Crystal & Space group & System & Theory & E$_f$ [eV] \\
\hline
GeNb$_2$Te$_4$ & #14 & neutral V$_{\mathrm{Ge}}$ center, Ge-rich conditions & r²SCAN+rVV10 & 1.60 \\
HfTh$_2$Sc$_{15}$Ca$_6$O$_{32}$ & #6 & neutral V$_{\mathrm{O}}$ center, O-rich conditions & r2SCAN & 6.57 \\
Ni$_3$Si & #82 & neutral V$_{\mathrm{Ni}}$ center, Ni-rich conditions & r2SCAN & 1.18 \\
AlMn$_{10}$Si$_9$N$_{20}$ & #82 & neutral V$_{\mathrm{N}}$ center, N-rich conditions & r2SCAN & 2.86 \\
TiBe$_4$N$_4$ & #13 & neutral V$_{\mathrm{N}}$ center, N-rich conditions & r2SCAN & 3.34 \\
TaAlBa$_2$O$_6$ & #225 & neutral V$_{\mathrm{O}}$ center, O-rich conditions & r2SCAN & 7.00 \\
Re$_2$W$_5$C$_7$ & #38 & neutral V$_{\mathrm{C}}$ center, C-rich conditions & PBEsol & 2.56 \\
InZr$_2$N & #194 & neutral V$_{\mathrm{N}}$ center, N-rich conditions & r2SCAN & 4.60 \\
AlPtPdHf$_2$Sb & #160 & neutral V$_{\mathrm{Pt}}$ center, Pt-rich conditions & r2SCAN & 4.46 \\
Cd7(BO3)4 & P21/c & neutral Cd vacancy, Cd-rich & r2SCAN & 1.88 \\
NiAs$_2$O$_6$ & #162 & neutral V$_{\mathrm{O}}$ center, O-rich conditions & r2SCAN & 3.86 \\
Ti$_2$Sc$_3$N$_5$ & #166 & neutral V$_{\mathrm{N}}$ center, N-rich conditions & r2SCAN & 3.74 \\
AlInCu$_2$Se$_3$S & #1 & neutral V$_{\mathrm{Cu}}$ center, Cu-rich conditions & r2SCAN & 0.34 \\
SnBe$_4$SrO$_7$ & #186 & neutral V$_{\mathrm{O}}$ center, O-rich conditions & r²SCAN+rVV10 & 5.90 \\
Rh$_{53}$Gd$_{25}$ & #146 & neutral V$_{\mathrm{Rh}}$ center, Rh-rich conditions & r2SCAN & 0.16 \\
β-CaB$_4$O$_7$ & - & neutral V$_{\mathrm{Ca}}$ center, Ca-rich conditions & r2SCAN & 11.24 \\